Computed values

Formula, System, Method, Remark, ΔE per unit area [meV Å⁻²]
HfSe2/Ga2Se3 heterobilayer with polar α-In2Se3-type Ga2Se3, "1×1/1×1 stack, matching strain applied to the polar layer, its polarization P switched away → toward HfSe2", optB86b-vdW, "not checked against measurements; rough, as the gap is nearly or fully closed; sensitive to the choice of valence shells", 0.51